DFT results

| crystal | functional | remark | valence band lineup (film measured from the substrate) [eV] | conduction band lineup (film measured from the substrate) [eV] |
|---|---|---|---|---|
| KPrS<sub>2</sub> (10-14)/SrS (100) interface | r²SCAN+rVV10 with HSE06 band edges | 4f levels left out | 0.0408 | -0.300 |